First-principles data

Rh$_2$YSi$_2$ [#139], J ∥ [100] on (001), single crystal, Fuchs-Sondheimer-type diffuse surfaces with p = 0; r2SCAN + a Boltzmann size-effect model (remark: not checked against measurements; its bulk resistivity comes from a calculation that missed its lab check); thin-film resistivity at 295 K and 5 nm thickness 50.0 uOhm cm; thin-film resistivity at 295 K and 10 nm thickness 38.3 uOhm cm; thin-film resistivity at 295 K and 20 nm thickness 31.7 uOhm cm